Calculated properties

When the point defect Mg_Al in ZrAl₃ [I4/mmm, #139] (Al site (4e) in the ZrAl3-type structure) is calculated with RPBE (remark: not checked against measurements), the E_f − E_f,min for Mg sites, Al-rich limit bounded by zero native defect formation energy is 0.98 eV, the E_f − E_f,min for Mg sites, Zr-rich limit bounded by zero native defect formation energy is 0.05 eV and the relative formation energy of Mg (most stable site = 0) at chemical potentials midway between the two limits is 0.05 eV.